| Crystal | System | Functional | Remark | Energy relative to the polar o-phase (Pca2_1) [meV per formula unit] |
|---|---|---|---|---|
| Ba-doped antipolar orthorhombic Pbca Hf0.25Zr0.75O2 with 3.12% Ba on the cation sites and 1.56% charge-compensating O vacancies on the O sites | zero pressure, one Zr24Hf7BaO63 SQS | HSE06 on r2SCAN+rVV10 geometries | not checked against measurements | -10.4 |
| tetragonal (P42/nmc) HfO2 with La on 12.5% of the cation sites and compensating vacancies on 3.12% of the O sites, with the dopants filling adjacent cation planes in turn, normal to the polar phase's a axis | stress-free, Hf28La4O62 cell | HSE06 on r2SCAN+rVV10 geometries | the same calculation in r2SCAN+rVV10 missed its lab check; the tetragonal cell is distorted, and is tetragonal only on average | -34.1 |